Computed values

Rh2CoAs [I4/mmm] / HSE06 / lowest zone-center optical phonon frequency (negative if imaginary): 59.63 cm⁻¹